First-principles data

When a 180° wall with an (110) wall plane in the polar o-phase (Pca2_1) of ZrO2 (with the tetragonal pattern reversed and the polar layers shifted by half a cell) is calculated with HSE06 on r²SCAN+rVV10 geometries (remark: not checked against measurements), the areal energy density of the domain wall is 536.2 mJ/m² and the areal energy barrier for the whole domain wall to move by one step, oxygen not leaving its cation tetrahedron is 224.0 mJ/m².
When a 180° wall with an (010) wall plane in the polar o-phase (Pca2_1) of HfO2 (model with retained tetragonal pattern and half-cell polar-layer offset, +2% biaxial strain perpendicular to the polarization axis) is calculated with LDA on r²SCAN+rVV10 geometries (remark: not checked against measurements), the areal energy density of the domain wall is 371.1 mJ/m² and the areal energy barrier for the whole domain wall to move by one step, oxygen not leaving its cation tetrahedron is 15.0 mJ/m².